Calculated properties

Compound	Space group	Method	Remark	Result
BiPtPd6	P4/mmm, #123	DFT-r2SCAN	metallic, and in good metals electrons carry most of the heat	bulk over shear modulus 4.80; longitudinal sound speed 4.03 km/s; transverse sound speed 1.63 km/s; mean sound speed 1.84 km/s; Debye temperature 218 K; minimum lattice thermal conductivity 0.64 W/(m K)
GaIn	Pmmm, #47	DFT-r2SCAN	-	resistivity times mean free path along worst axis 7.04 ×10⁻¹⁶ Ω m²